amorphous SiO2 surface with 4.1 OH groups per nm², band of the bend of OH bonded to Si (the highest in wavenumber of 3 such; one mode per cell) at the reacting site before the step O-H* + Si(nPr)(OMe)3 → O-Si(OMe)3* + C3H8, in-plane cell area of 1.5 nm²
functional: rev-vdW-DF2
remark: not checked against measurements; one small patch, and a learned potential made the glass
per-cell infrared absorption intensity for light polarized normal to the surface: 22 km/mol